bare (0001) surface of α-Al2O3, surface Al atom (bonded to 3 O, and to O of the adsorbate; 0.3 Å above the adsorbate-free surface's top heavy atom) beside intact adsorbed Si(OEt)4, 0.73 nm⁻² coverage
functional: r2SCAN on r2SCAN+rVV10 geometries
ground-state QTAIM charge of Al: 2.48 e
Al Bader charge (core-hole state, incl. hole charge): 2.98 e